First-principles data

compound, symmetry, case, functional, result
Sn6S2SeTe3, C2/m, on the lattice of Pb6S2SeTe3, HISS+SOC, computed minimum direct band gap 0.315 eV
Ti3W3Si4, Amm2, -, DFT-PBEsol, ΔEf -0.6 eV atom⁻¹
trigonal BeS5Se3Zn7, "P3m1, No. 156", -, DFT-PBEsol, CBM effective mass 0.16 m₀
monoclinic strontium indium iodide SrIn2I4, "C2/m, No. 12", -2.4% (010) biaxial strain, rev-vdW-DF2, volume 41 Å^3/atom